- Ba2MgS2I2 (I4/mmm): PBEsol+D3 formation energy per atom -2.3 eV per atom
- Mg6Si2N (Fm-3m): HSE06 hybrid DFT (remark: doubtful: it includes the strain energy of another functional's geometry) formation energy per atom -0.2 eV per atom
- SrAg3Ga2 (C2/m): DFT (PBEsol) formation energy per atom -0.3 eV per atom
- ordered FeCoPd2As0.5P1.5 (Fmm2): MACE-MPA-0 (machine-learned potential) formation energy per atom -0.5 eV per atom